When a neutral vacancy on the Zr sublattice (site 1 of 2) in a sheet of HfZr2TaS8 (calculated in a cell of 24 atoms) is calculated with PBEsol, the work function is 6.49 eV.
When the (100) CoAuSi2 surface (#31) (thickness t = 7.0 Å) is calculated with PBEsol, the work function is 4.82 eV.
We ran PBEsol on a film with its surfaces parallel to the (001) planes of ScSb (scandium antimonide) (thickness ≈ 12 Å) and found that its work function is 4.24 eV.
When the (100) surface of Pd2InSb (Pmn21) (7.9 Å film) is calculated with r2SCAN, the work function is 4.54 eV.
We ran LDA on the (001) rock salt scandium nitride surface (#225) (thickness t = 13.5 Å) and found that its work function is 3.86 eV.
When the (001) surface plane of FeB (iron monoboride) (#62) (thickness t = 4.0 Å) is calculated with LDA, the work function is 4.94 eV. Experimentally, FeB (Pnma) has a work function of 3.6 eV.
When the (100) Fe5Ni2 surface (#12) (thickness t = 12.2 Å) is calculated with PBEsol, the work function is 4.71 eV.
We ran optB88-vdW on a film with its surfaces parallel to the (110) planes of ScS (scandium monosulfide) (~11 Å thick, outermost Sc replaced by Lu) and found that its work function is 3.27 eV.
When a film with its surfaces parallel to the (111) planes of Fe (iron) (thickness ≈ 12 Å) is calculated with PBEsol, the work function is 4.06 eV.
We ran PBEsol on the (100) surface of MoNi3 (Pmmn) (8.4 Å film) and found that its work function is 5.11 eV.
We ran PBEsol on the (110) L10 AuCu surface (#123) (thickness t = 6.0 Å) and found that its work function is 4.99 eV.
When the (10-11) surface of Ir4Cd (R-3m) (7.1 Å film) is calculated with r2SCAN, the work function is 4.83 eV.